At the r2SCAN level, Sr4RhAg2 (C2/m) shows a Rh-site Vzz of -3.74 ×10²¹ V/m², an electric field gradient asymmetry η at the rhodium nucleus of 0.02, an Ag-site Vzz of 4.48 ×10²¹ V/m² and an electric field gradient asymmetry η at the silver nucleus of 0.07.